Computed values

PET-MAD-S 1.6+D3(BJ) (machine-learned potential) run on S4 Se2 Sn2 Ti1 (#156) finished: Voigt–Reuss–Hill shear modulus = 23.44 GPa, Young's modulus (Voigt–Reuss–Hill average) = 58.74 GPa, elastic stiffness constant C11 = 126.3 GPa, elastic stiffness constant C12 = 37.54 GPa, elastic stiffness constant C13 = 12.26 GPa, elastic stiffness constant C33 = 41.33 GPa